Within HSE06, V(Os)^× in 3C-OsBaO3 (supercell size: 35 atoms) is found to have a density of states within about 0.4 eV of the Fermi level of 0.085 states/eV per atom, a spin polarisation near the Fermi level of -88.60 %, a net spin moment of the cell of 16 μB and a largest spin moment on one atom of 1.332 μB.
The (010) surface of Hg2ZnSeTe2 (Cm) (8.8 Å film) was studied in PBEsol+D3, where its electron affinity equals 3.99 eV.
Within HSE12s, Rb2HOCl(010) (P21/m) (6.6-Å-thick slab) is found to have an electron affinity of 1.09 eV.
Ga2B3N5 (Cm) was studied in TASK, where its theoretical widest gap near the Fermi level equals 3.979 eV and its theoretical gap between filled and empty levels equals 3.979 eV.